{"formula": "zinc-blende Si0.5Ge0.5", "case": "silicon vacancy paired with hydrogen in an interstitial position, ordered alloy phase, net charge +1, trigonal (C3v) defect symmetry", "xc": "RPBE at r²SCAN's lattice", "remark": "the cell may be too small", "d(H–Ge) at the defect (64-atom host supercell, 1 k-point) [angstrom]": 1.551}
{"formula": "diamond-cubic Ge", "sg": "Fd-3m", "case": "Sb on Ge's site next to interstitial H, at the measured lattice, charge 0, C3v symmetry", "xc": "r2SCAN", "remark": "the cell may be too small", "d(H–Ge) at the defect (64-atom host supercell, 1 k-point) [angstrom]": 1.595, "total magnetic moment (spin contribution) [μB]": 0}